LDA on r2SCAN+rVV10 geometries predicts that a vacuum-separated HfO2 (001) slab containing 6 cation planes and constructed from the non-centrosymmetric orthorhombic structure (space group Pca2_1) (polar axis c, 1×2 cell, with 2 × (OH⁻ added on the positive face and H⁺ added on the negative face), doped with 1 Al for Hf and 1 interstitial H per 52 Å² cell, dopants in the outermost cation layer at the polarization's positive face) (remark: the same calculation in r2SCAN+rVV10 missed its lab check) has a segregation energy from the film's middle (negative if favorable) of -1.433 eV per Al.